Calculated properties

ZnSnO₂ [Imma, #74], pressure: 2 GPa
functional: r²SCAN
a-axis length: 5.417 angstrom
cell parameter along the b axis: 5.516 angstrom
c: 8.587 angstrom
density: 5.594 g/cm3
average nearest-neighbor distance: 2.050 angstrom
smallest first-neighbour distance of tin: 2.202 angstrom

SiPCl [P1], -1.6% uniaxial strain along [001]
functional: r2SCAN+D3(BJ)
a-axis length: 5.448 angstrom
cell parameter along the b axis: 5.448 angstrom
c: 6.065 angstrom
density: 2.019 g/cm3
average nearest-neighbor distance: 2.074 angstrom
smallest first-neighbour distance of silicon: 2.050 angstrom

NbTi₃Si₂Ge₂ [Pmmm, #47]
functional: GGA-PBEsol
a-axis length: 3.607 angstrom
cell parameter along the b axis: 4.484 angstrom
c: 7.520 angstrom
density: 5.979 g/cm3
average nearest-neighbor distance: 2.597 angstrom
smallest first-neighbour distance of silicon: 2.603 angstrom

Tl₂In₂Cr₂O₇ [P-3m1, #164]
functional: PBE+U
a-axis length: 5.951 angstrom
c: 7.896 angstrom